| formula | system | theory | remark | result |
|---|---|---|---|---|
| Cl substituting for Co at the coincidence interface of Si-terminated CoSi2(111) with N-terminated wurtzite AlN(000-1) | most stable site, one solute atom per 1.10 nm², matched at 9:13 surface cells, rotated by 13.9°, AlN strained by 0.7% and 0.7% | r²SCAN | an idealized interface, with no sites tried inside the AlN | r_min(Cl–Si) measured from the solute 2.27 angstrom; r_min(Cl–N) measured from the solute 2.84 angstrom; atoms-in-molecules (AIM) charge of the Cl solute atom -0.85 e; V_Voronoi of the Cl solute 18.0 Å^3 |
| Cl substituting for Mo at the (211) twin boundary in C11b MoSi2 | most stable site, one solute atom per 0.85 nm² | r²SCAN | - | r_min(Cl–Si) measured from the solute 2.29 angstrom; r_min(Cl–Mo) measured from the solute 2.50 angstrom; V_Voronoi of the Cl solute 17.6 Å^3 |
| Cl substituting for W at the (103)[010] symmetric tilt grain boundary in C11b WSi2 | most stable site, one solute atom per 1.00 nm² | r²SCAN | - | r_min(Cl–Si) measured from the solute 2.14 angstrom; atoms-in-molecules (AIM) charge of the Cl solute atom -1.10 e; V_Voronoi of the Cl solute 14.3 Å^3 |
| Cl at the Cu(111)/β-Si3N4(0001) coincidence interface | most stable site, one solute atom per 0.50 nm², matched at 9:1 surface cells, rotated by 0°, Si3N4 strained by -0.3% and -0.3% | r²SCAN | an idealized interface, with no sites tried inside the Si3N4 | r_min(Cl–Si) measured from the solute 2.14 angstrom; r_min(Cl–Cu) measured from the solute 2.28 angstrom; r_min(Cl–N) measured from the solute 2.82 angstrom; atoms-in-molecules (AIM) charge of the Cl solute atom -0.75 e; V_Voronoi of the Cl solute 15.8 Å^3 |
| Cl substituting for W at the tetragonal WSi2(110)/N-terminated TiN(111) coincidence interface | most stable site, one solute atom per 0.71 nm², matched at 4:9 surface cells, rotated by 0.2°, TiN strained by 1.2% and 0.4% | r²SCAN | an idealized interface, with no sites tried inside the TiN | r_min(Cl–Si) measured from the solute 2.13 angstrom; r_min(Cl–W) measured from the solute 2.44 angstrom; r_min(Cl–N) measured from the solute 2.55 angstrom; r_min(Cl–Ti) measured from the solute 2.79 angstrom; atoms-in-molecules (AIM) charge of the Cl solute atom -0.78 e; V_Voronoi of the Cl solute 16.3 Å^3 |